{"compound": "Au7V", "space_group": "I4/mmm", "method": "WC", "density of states within about 0.2 eV of the Fermi level [states/eV per atom]": 0.595, "spin polarisation near the Fermi level [%]": 53.40, "largest spin moment on one atom [μB]": 2.410}
{"compound": "Ag2P4Pb3Zn2", "space_group": "P-3m1", "method": "r2SCAN", "density [g/cm³]": 7.558, "mean distance to the nearest neighbour [Å]": 2.646, "lattice constant a [Å]": 4.230, "lattice constant c [Å]": 15.48, "mean distance from the Pb site to its 12 nearest neighbours [Å]": 3.269}
{"compound": "As3Ge2PZn2", "space_group": "Amm2", "method": "PBEsol", "density of states within about 0.4 eV of the Fermi level [states/eV per atom]": 0.174, "energy relative to the C2 order [meV/atom]": 61.51}
{"compound": "AuZn3", "space_group": "Pmm2", "method": "PET-OMAD-S (machine-learned potential)", "bulk modulus [GPa]": 111}